Calculated properties

ZnBa2S3 (No. 62) by r²SCAN+rVV10 -> percent change of axes for 1 percent of volume (a) 0.33, percent change of axes for 1 percent of volume (b) 0.38, percent change of axes for 1 percent of volume (c) 0.28
CuPt-ordered Ga0.5Al0.5As (No. 160) by DFT-r2SCAN -> percent change of axes for 1 percent of volume (a) 0.34, percent change of axes for 1 percent of volume (c) 0.33
VNaO2 (No. 12) by r²SCAN+U -> percent change of axes for 1 percent of volume (a) 0.35, percent change of axes for 1 percent of volume (b) 0.26, percent change of axes for 1 percent of volume (c) 0.40
PtNi3Si4 (No. 11) by DFT-r2SCAN -> percent change of axes for 1 percent of volume (a) 0.31, percent change of axes for 1 percent of volume (b) 0.29, percent change of axes for 1 percent of volume (c) 0.40
ZrCr2 (Cmcm) by DFT-r2SCAN -> percent change of axes for 1 percent of volume (a) 0.31, percent change of axes for 1 percent of volume (b) 0.31, percent change of axes for 1 percent of volume (c) 0.39
MnBa3N3 (No. 176) by DFT-r2SCAN -> percent change of axes for 1 percent of volume (a) 0.49, percent change of axes for 1 percent of volume (c) 0.01
YO4N (No. 54) by r²SCAN+rVV10 -> percent change of axes for 1 percent of volume (a) 0.14, percent change of axes for 1 percent of volume (b) 0.71, percent change of axes for 1 percent of volume (c) 0.15
MnSO4 (No. 63) by r²SCAN+U -> percent change of axes for 1 percent of volume (a) 0.07, percent change of axes for 1 percent of volume (b) 0.43, percent change of axes for 1 percent of volume (c) 0.49